Computed values

intermetallic Mg₁₄CuBi (P-6m2, no. 187) | DFT-r2SCAN | principal component of the electric field gradient at the bismuth site: 18.1 ×10²¹ V/m² | EFG asymmetry (Bi): 0.00 | magnitude of the Bi quadrupole coupling constant: 184 MHz | position of the highest-frequency peak in the bismuth NQR spectrum: 30.7 MHz
lanthanum aluminum germanide (La₃AlGe₂) (Pnma, no. 62) | DFT-r2SCAN | ΔHf: -0.81 eV per atom
manganese ruthenium arsenide (MnRu₂As) (Fm-3m, no. 225) | DFT-r2SCAN | Mn 3d partial density of states at the Fermi level per eV per Mn atom: 0.34 | Ru 4d partial density of states at the Fermi level per eV per Ru atom: 0.56 | As 4s partial density of states at the Fermi level per eV per As atom: 0.074 | As 4p partial density of states at the Fermi level per eV per As atom: 0.079
intermetallic Ti₂VRh₉ (P4/mmm, no. 123) | DFT-r2SCAN | ΔHf: -0.59 eV per atom
C₈H₅Mn₂NO₈ (P-1, no. 2) | r2SCAN+rVV10 | C44: 26.9 GPa | C55: 9.7 GPa | C66: 8.8 GPa | C14: -3.3 GPa | C15: 4.9 GPa | C16: 1.1 GPa
Ba3In2P4 (Pnnm) | DFT-r2SCAN | r2SCAN Eg w/o SOC: 0.83 eV
bismuth gallium telluride (BiGaTe) (Cm, no. 8) | r2SCAN+rVV10 shifted to the HSE06 gap | theoretical absorption onset relative to the band gap: 0.14 eV | photon energy hν at the 10 per micron onset of direct absorption: 2.21 eV | direct contribution to the absorption coefficient at 589 nm: 6.5 per μm | ideal PCE at 0.5 μm absorber thickness (direct transitions only): 27.0 %
cesium indium sulfide (CsInS₂) (C2/c, no. 15) | r2SCAN+rVV10 shifted to the HSE06 gap | zero-frequency electronic refractive index: 2.07 | optical permittivity ε_opt: 4.30 | n(589 nm): 2.16 | birefringence Δn at long wavelengths: 0.004 | optical birefringence at 589 nm: 0.001 | constringence: 16
filled skutterudite BaRu₄P₁₂ | DFT-r2SCAN | G: 104 GPa | elastic modulus (E): 258 GPa | Poisson's coefficient ν: 0.24 | density ρ: 5.65 g/cm³ | incompressibility K: 164 GPa | AU: 0.03
intermetallic Hf₂Zn₃ (Cmcm, no. 63) | DFT-r2SCAN | real relative permittivity (n² − k²) at 633 nm: -1.0 | Im(ε) at 633 nm: 13
intermetallic Y₄Al₃Sn (Pmm2, no. 25) | DFT-r2SCAN | number of 5p electrons per tin atom in filled states: 3.1 | occupied Sn 5p band centre relative to EF: -2.49 eV
cesium lithium cadmium fluoride (Cs₃LiCd₂F₉) (P-3m1, no. 164) | DFT-r2SCAN | distance between the nearest cadmium and fluorine atoms: 2.17 Å | distance between the nearest lithium and fluorine atoms: 2.18 Å | distance between the nearest cesium and fluorine atoms: 3.07 Å
lanthanum zinc cobalt oxide (La₂ZnCoO₆) (R-3, no. 148) | r2SCAN+U | B0: 172 GPa
intermetallic Ba₃Pt₇Sn₂ (R-3m, no. 166), 119Sn nuclear gamma resonance (NGR) spectrum | DFT-r2SCAN | Sn isomer shift δ (vs. CaSnO₃ or SnO₂): 1.66 mm/s | Mössbauer quadrupole splitting of tin: 0.93 mm/s | principal component of the electric field gradient at the tin site: -11.2 ×10²¹ V/m² | EFG asymmetry (Sn): 0.00
intermetallic Y₁₁Rh₄In₉ (Cmmm, no. 65) | DFT-r2SCAN | Bader volume averaged over Y sites: 17.2 Å^3 | Bader volume averaged over Rh sites: 26.2 Å^3 | Bader volume averaged over In sites: 32.1 Å^3
intermetallic La₃Mg₂Ag₃ (P6₃/mcm, no. 193) | DFT-r2SCAN | reflectivity at 450 nm: 53 % | reflectivity at 550 nm: 60 % | reflectivity at 633 nm: 66 % | reflectivity at 650 nm: 66 %